Calculated properties

## AlNi<sub>8</sub>Si<sub>2</sub> [R-3c, no. 167]
r2SCAN results
mean atomic volume: 11 Å3/atom

## V5B6 [Cmmm]
r2SCAN results
shear modulus: 249 GPa
elastic modulus (E): 582 GPa

## SrCaCu(PO4)2 [P-1], (01-1) surface
r2SCAN+U results
ionisation energy: 6.2 eV

## Li2Sr3Nb4O13 [I4/mmm]
r2SCAN, from the Fermi surface results
mean plasma frequency: 2.94 eV